Simulation summary

With r2SCAN, we obtain for Cu1 Ni7 (#225) a calculated energy gap of 0.00 eV. With PBEsol, we obtain for Au1 Ir1 Ti6 (#200) (under uniaxial strain of +3% in the [001] direction, other dimensions fixed) a calculated energy gap of 0.00 eV. With LDA, we obtain for Br5 Cd2 Cl1 Fe1 (#156) (keeping the Mg$_2$FeClBr$_5$ lattice) a calculated energy gap of 0.00 eV. With HSE06@PBE, we obtain for ordered Ga$_{0.75}$Al$_{0.25}$N (#6) (at 5 gigapascals) a calculated energy gap of 3.95 eV. In experiments on Ga0.75Al0.25N (alloy), the optical gap is 4.2 eV (film, nanostructure, 10 K, approximate absorption edge, waveguide layer in GaN quantum dot heterostructure, photoluminescence excitation). Calculations on cesium hexafluorotitanate (Cs$_2$TiF$_6$) (#164) (ε_[1$\bar{1}$00] = +1.2%, uniaxial) with r2SCAN yield a calculated energy gap of 5.50 eV. With revPBE, we obtain for Ge1 Na2 Zn1 (#63) ([010]–[100] shear strain: +1.2%) a calculated energy gap of 0.00 eV. Calculations on SnSi11 (Pmm2) with GFN1-xTB (tight binding) (remark: doubtful: the gap is so narrow that the bands may be crossed or inverted) yield a calculated energy gap of 0.10 eV. With PBE, we obtain for Al1 La2 O6 Sc1 (#87) a calculated energy gap of 3.54 eV. Calculations on double perovskite strontium magnesium tungstate (#87) (at 10 gigapascals) with HSE06@PBE yield a calculated energy gap of 4.88 eV. Experiment gives Sr2MgWO6 (I4/m) at ambient pressure an optical gap of 3.6 eV (onset of absorption, approximate). Calculations on In5GaP6 (Pm) (-1.5% uniaxial strain along [010]) with HSE06@PBE yield a calculated energy gap of 1.48 eV. Calculations on Ge1 Si5 (#51) (ε_[010] = -1.6%, uniaxial) with HSE06@PBE (remark: doubtful: the k-points may have missed a band edge, or a crossing of bands) yield a calculated energy gap of 1.02 eV. Calculations on CdMg7S6Te2 (P3m1) with PBEsol yield a calculated energy gap of 0.69 eV.